First-principles data

| compound | system | functional | remark | Bader charge of the reacting N atom at the transition state [e] | Bader charge of the reacting Mo atom at the transition state [e] | Bader charge of the reacting C atom at the transition state [e] |
|---|---|---|---|---|---|---|
| amorphous Si3N4 with 4.3 NH2 and 4.3 NH per nm² | reaction Mo(CO)6 → Mo(CO)5* + CO at a full inhibitor layer of hexafluoroacetylacetone (enol) (bound by Hhfac + NH2* → C5HO2F6* + NH3; 1.7 per nm²), 1.16 nm² cell | r²SCAN+rVV10 | one patch of a glass that a learned potential made; the slab has a lower form | -1.51 | 1.43 | 1.10 |